Computed values

- magnesium scandium hafnium telluride MgSc₂HfTe₆ (P3̄1m): r2SCANh formation enthalpy -1.25 eV per atom
- Cs₂NaGdHF₅ (I4mm): r2SCAN (remark: the magnetic order is undecided) largest atomic magnetic moment 6.83 μB, volume magnetization μ0M 0.43 T, ferromagnetic stabilization energy relative to the lowest competing magnetic order 0.0 meV per magnetic atom